Simulation summary

Within rev-vdW-DF2, the elementary step Ta(NH3)I3* → Ta(NH2)I3* + H* on the N-terminated (10-11) surface of ε-phase TaN (remark: further bonds break past the saddle) is found to have a r(N···H) of the scissile bond in the transition structure of 1.43 angstrom, a ν‡ (magnitude of the imaginary frequency, fixed slab) of 1379 1/cm, a net Bader charge of the adsorbate at the transition state of -0.16 e and a change in forward activation energy on including zero-point energy of -0.18 eV.
Within rev-vdW-DF2, the reaction Ti(NH2)CpCl* → TiCp(NH)Cl* + H* on N/Ti-terminated TiN(100) is found to have a r(N···H) of the scissile bond in the transition structure of 1.39 angstrom, a ν‡ (magnitude of the imaginary frequency, fixed slab) of 1432 1/cm, a net Bader charge of the adsorbate at the transition state of -0.08 e and a change in forward activation energy on including zero-point energy of -0.15 eV.